First-principles data

We ran TASK on interstitial H near the interface of amorphous SiO2 on amorphous InGaZnO4 (model 2) (0.9 Å into the amorphous SiO2 from interface 2, bonded to 1 O at charge +1, bonded to 1 Zn at charge -1) (remark: one site in one model; one charge is only metastable; its depth differs with its charge; the same calculation in HSE06 missed its lab check) and found that its thermodynamic charge-state transition energy (+1/0) measured from the valence band top of amorphous InGaZnO₄ is 4.35 eV.
We ran HISS on an O-vacancy defect with NH added, near the a-Al₂O₃/a-InGaZnO₄ heterointerface (d_int = 2.0 Å (in a-Al₂O₃, from interface #1)) (remark: one site in one model; includes a wider rearrangement of the stack; the same calculation in HSE06 missed its lab check) and found that its thermodynamic charge-state transition energy (+3/+2) measured from the valence band top of amorphous InGaZnO₄ is 1.80 eV and its thermodynamic charge-state transition energy (+2/0) measured from the valence band top of amorphous InGaZnO₄ is 2.23 eV.